Simulation summary

Compound	Symmetry	Case	Functional	Average volume per atom [Å³ per atom]
Ge5CdSe4Te2	Pmm2	-	PET-OMAD-S (machine-learned potential)	23
Sr4N2FCl	R-3m	-	PBEsol	20
BaSrCdLaTe4	Imma	Imma order with 100% unlike pairs	r2SCAN	36
RhAgRu6	P2/m	-	r2SCAN	14